Simulation summary

Task: estimate the DFT-r2SCAN result for Zr<sub>4</sub>AsP<sub>2</sub> (Cmcm).
Answer: reflectance at a wavelength of 450 nm 42 %, reflectance at a wavelength of 550 nm 48 %, reflectance at a wavelength of 633 nm 52 % and reflectance at a wavelength of 650 nm 53 %

Task: estimate the r²SCAN+rVV10 result for Sr<sub>2</sub>AuBi<sub>2</sub> (C2/m).
Answer: reflectance at a wavelength of 450 nm 44 %, reflectance at a wavelength of 550 nm 44 %, reflectance at a wavelength of 633 nm 44 % and reflectance at a wavelength of 650 nm 44 %

Q: What does DFT-r2SCAN give for LiCu3MnSe4 (P-43m)?
A: The reflectance at a wavelength of 450 nm is 25 %, the reflectance at a wavelength of 550 nm is 19 %, the reflectance at a wavelength of 633 nm is 14 % and the reflectance at a wavelength of 650 nm is 13 %.

Task: estimate the DFT-r2SCAN result for NiPdPt (Cmcm).
Answer: reflectance at a wavelength of 450 nm 64 %, reflectance at a wavelength of 550 nm 67 %, reflectance at a wavelength of 633 nm 70 % and reflectance at a wavelength of 650 nm 71 %

Q: What does DFT-r2SCAN give for CaAuAs (P63/mmc)?
A: The reflectance at a wavelength of 450 nm is 44 %, the reflectance at a wavelength of 550 nm is 49 %, the reflectance at a wavelength of 633 nm is 49 % and the reflectance at a wavelength of 650 nm is 47 %.

Task: estimate the DFT-r2SCAN result for Co4Ni (Immm).
Answer: reflectance at a wavelength of 450 nm 57 %, reflectance at a wavelength of 550 nm 62 %, reflectance at a wavelength of 633 nm 67 % and reflectance at a wavelength of 650 nm 67 %

Q: What does DFT-r2SCAN give for Sr<sub>2</sub>MgCu<sub>3</sub>Sb<sub>4</sub> (P-4m2)?
A: The reflectance at a wavelength of 450 nm is 46 %, the reflectance at a wavelength of 550 nm is 40 %, the reflectance at a wavelength of 633 nm is 35 % and the reflectance at a wavelength of 650 nm is 35 %.

Task: estimate the DFT-r2SCAN result for Ba<sub>2</sub>Ni<sub>2</sub>Al (C2/c).
Answer: reflectance at a wavelength of 450 nm 51 %, reflectance at a wavelength of 550 nm 53 %, reflectance at a wavelength of 633 nm 55 % and reflectance at a wavelength of 650 nm 55 %

Task: estimate the DFT-r2SCAN result for Y2HfZrAs4 (P2/m).
Answer: reflectance at a wavelength of 450 nm 38 %, reflectance at a wavelength of 550 nm 34 %, reflectance at a wavelength of 633 nm 32 % and reflectance at a wavelength of 650 nm 32 %

Q: What does DFT-r2SCAN give for LuNiGa (Pnma)?
A: The reflectance at a wavelength of 450 nm is 47 %, the reflectance at a wavelength of 550 nm is 55 %, the reflectance at a wavelength of 633 nm is 59 % and the reflectance at a wavelength of 650 nm is 59 %.

Q: What does r²SCAN+rVV10 give for SrSn<sub>2</sub>As<sub>2</sub> (R-3m)?
A: The reflectance at a wavelength of 450 nm is 54 %, the reflectance at a wavelength of 550 nm is 45 %, the reflectance at a wavelength of 633 nm is 45 % and the reflectance at a wavelength of 650 nm is 45 %.

Task: estimate the DFT-r2SCAN result for Heusler ErAu<sub>2</sub>In.
Answer: reflectance at a wavelength of 450 nm 56 %, reflectance at a wavelength of 550 nm 78 %, reflectance at a wavelength of 633 nm 81 % and reflectance at a wavelength of 650 nm 82 %

Task: estimate the DFT-r2SCAN result for Sc<sub>2</sub>IrGe<sub>3</sub> (Cm).
Answer: reflectance at a wavelength of 450 nm 54 %, reflectance at a wavelength of 550 nm 54 %, reflectance at a wavelength of 633 nm 56 % and reflectance at a wavelength of 650 nm 56 %

Q: What does DFT-r2SCAN give for Sr<sub>2</sub>NiPt<sub>3</sub>Sn<sub>4</sub> (P-4m2)?
A: The reflectance at a wavelength of 450 nm is 52 %, the reflectance at a wavelength of 550 nm is 58 %, the reflectance at a wavelength of 633 nm is 62 % and the reflectance at a wavelength of 650 nm is 63 %.

Q: What does DFT-r2SCAN give for Ti<sub>3</sub>Fe<sub>4</sub>Al (P4/mmm)?
A: The reflectance at a wavelength of 450 nm is 59 %, the reflectance at a wavelength of 550 nm is 57 %, the reflectance at a wavelength of 633 nm is 55 % and the reflectance at a wavelength of 650 nm is 56 %.

Q: What does DFT-r2SCAN give for Rh<sub>5</sub>PdAl<sub>6</sub> (Immm)?
A: The reflectance at a wavelength of 450 nm is 39 %, the reflectance at a wavelength of 550 nm is 44 %, the reflectance at a wavelength of 633 nm is 49 % and the reflectance at a wavelength of 650 nm is 50 %.

Task: estimate the r²SCAN+rVV10 result for Ba<sub>2</sub>Pd<sub>2</sub>Al (R-3m).
Answer: reflectance at a wavelength of 450 nm 43 %, reflectance at a wavelength of 550 nm 40 %, reflectance at a wavelength of 633 nm 50 % and reflectance at a wavelength of 650 nm 53 %

Task: estimate the r²SCAN+rVV10 result for Ba<sub>6</sub>PSe<sub>2</sub>Cl<sub>3</sub> (C2/m).
Answer: reflectance at a wavelength of 450 nm 13 %, reflectance at a wavelength of 550 nm 11 %, reflectance at a wavelength of 633 nm 4 % and reflectance at a wavelength of 650 nm 3 %

Q: What does DFT-r2SCAN give for TiTa5W2 (I4/mmm)?
A: The reflectance at a wavelength of 450 nm is 48 %, the reflectance at a wavelength of 550 nm is 45 %, the reflectance at a wavelength of 633 nm is 49 % and the reflectance at a wavelength of 650 nm is 51 %.

Q: What does DFT-r2SCAN give for ScNi3Zn2 (P6/mmm)?
A: The reflectance at a wavelength of 450 nm is 51 %, the reflectance at a wavelength of 550 nm is 55 %, the reflectance at a wavelength of 633 nm is 67 % and the reflectance at a wavelength of 650 nm is 69 %.

Q: What does DFT-r2SCAN give for Sr<sub>2</sub>Pd<sub>3</sub>In<sub>2</sub> (C2/m)?
A: The reflectance at a wavelength of 450 nm is 50 %, the reflectance at a wavelength of 550 nm is 51 %, the reflectance at a wavelength of 633 nm is 59 % and the reflectance at a wavelength of 650 nm is 61 %.

Task: estimate the DFT-r2SCAN result for Ca<sub>3</sub>Ag<sub>2</sub>Ge (P-3m1).
Answer: reflectance at a wavelength of 450 nm 47 %, reflectance at a wavelength of 550 nm 52 %, reflectance at a wavelength of 633 nm 56 % and reflectance at a wavelength of 650 nm 57 %

Task: estimate the DFT-r2SCAN result for BiPdSnO<sub>6</sub> (P-31c).
Answer: reflectance at a wavelength of 450 nm 21 %, reflectance at a wavelength of 550 nm 28 %, reflectance at a wavelength of 633 nm 25 % and reflectance at a wavelength of 650 nm 26 %

Task: estimate the DFT-r2SCAN result for ZnGa<sub>8</sub>Al<sub>5</sub> (I-4).
Answer: reflectance at a wavelength of 450 nm 83 %, reflectance at a wavelength of 550 nm 82 %, reflectance at a wavelength of 633 nm 80 % and reflectance at a wavelength of 650 nm 80 %